Computed values

## c-boron nitride, Zn substitutional on B, with 12.5% zinc
PBE+D3 results
theoretical maximum gap around the Fermi energy: 3.490 eV
theoretical gap between the highest occupied and lowest unoccupied levels: 0.000 eV
observed: undoped BN (zincblende, F-43m): band gap 6.4 eV (300 K)

## ordered Ga<sub>0.125</sub>Al<sub>0.875</sub>N in Pmm2, orthorhombic, neutral hydrogen interstitial (H<sub>i</sub>), 32-site supercell, all Δμ = 0 relative to the elemental phases
GGA-PBEsol results
formation enthalpy: 2.88 eV

## magnesium cadmium zinc sulfide (MgCd<sub>3</sub>Zn<sub>2</sub>S<sub>6</sub>) in P3m1, trigonal, indium on the zinc site (In<sub>Zn</sub>) (site 2 of 2), on 1 of 6 sublattice sites
GGA-PBE results
unit-cell edge length a: 4.087 angstrom
length of lattice vector c: 19.98 angstrom
average of the 4 shortest interatomic distances from the doping site: 2.683 angstrom
atomic volume change ΔΩ/Ω<sub>0</sub>: 2.268 %

## kesterite-type CZTS, manganese on the copper site (Mn<sub>Cu</sub>) (site 2 of 2), biaxial ε<sub>∥</sub> = -0.8% on (001), 25% Mn
PBE+U results
remark: doubtful: the moment doesn't fit the electron count, so bands are partly filled on this k-mesh
total spin magnetic moment of the cell: 4.337 μB
largest local spin magnetic moment μ<sub>spin</sub>: 4.086 μB

## Zn2SiO4 in I-42d, neutral Zn vacancy, 28-atom cell
GGA-PBE results
total spin magnetic moment of the cell: 2 μB
largest local spin magnetic moment μ<sub>spin</sub>: 0.208 μB

## ordered In<sub>0.4</sub>Al<sub>0.6</sub>As in Cm, monoclinic, neutral indium antisite on the aluminum site (In<sub>Al</sub>) (site 2 of 3), cell size N<sub>atoms</sub> = 30
GGA-PBEsol results
mean outward NN displacement Δr around the defect: 0.133 angstrom
largest displacement magnitude among host-lattice atoms: 0.147 angstrom

## Nb<sub>2</sub>Ag<sub>2</sub>N<sub>3</sub>F<sub>3</sub> in C2, monoclinic
GGA-PBE results
V/N: 13.6 Å³ per atom

## MnP-type NiSi in Pnma, (100) surface, 10.2 Å film
RPBE results
D(E) averaged from about 0.2 eV below to about 0.2 eV above E<sub>F</sub>: 0.395 states/eV per atom

## Bi<sub>4</sub>S<sub>4</sub>Br<sub>3</sub>Cl in Pm, monoclinic
LAK results
electron effective mass: 0.47 m_e

## InGa2AsSb2 in P3m1, (11-20) surface, 6.6 Å film
GGA-PBE results
average nearest-neighbour interatomic distance: 2.622 angstrom
slab thickness between the outermost nuclei: 5.304 angstrom
smallest interatomic separation: 2.468 angstrom

## copper aluminum indium oxide (Cu<sub>3</sub>AlIn<sub>2</sub>O<sub>6</sub>) in C2/m, monoclinic, (010) surface plane, d<sub>slab</sub> = 9.5 Å
GGA-PBEsol results
average nearest-neighbour interatomic distance: 1.880 angstrom
slab thickness between the outermost nuclei: 7.688 angstrom
smallest interatomic separation: 1.810 angstrom

## Hf2Zr4CN5 in P3m1, neutral C-on-N antisite (site 2 of 5), 36-atom cell
GGA-PBEsol results
mean outward NN displacement Δr around the defect: -0.010 angstrom
largest displacement magnitude among host-lattice atoms: 0.024 angstrom

## cesium tungsten oxide (CsW<sub>3</sub>O<sub>9</sub>) in P6/mmm, hexagonal, neutral oxygen vacancy (V<sub>O</sub>) (4-fold site), cell size N<sub>atoms</sub> = 26
GGA-PBEsol results
D(E) averaged from about 0.4 eV below to about 0.4 eV above E<sub>F</sub>: 0.174 states/eV per atom

## ordered SnS<sub>1.5</sub>Se<sub>0.5</sub> in P3m1, trigonal, antimony on the selenium site (Sb<sub>Se</sub>), on 1 of 4 sublattice sites
PBE+D3(BJ) results
ΔE<sub>sub</sub>: 1.49 eV

## cesium nickel selenide (Cs<sub>2</sub>Ni<sub>3</sub>Se<sub>4</sub>) in Fmmm, orthorhombic, (110) surface plane, d<sub>slab</sub> = 10.8 Å
GGA-PBE results
theoretical band gap E<sub>g</sub>: 0.00 eV

## α-lead fluoride in Pnma, orthorhombic, (001) surface plane, d<sub>slab</sub> = 11.5 Å
HSE06@PBE results
E<sub>vac</sub> − E<sub>CBM</sub>: 1.72 eV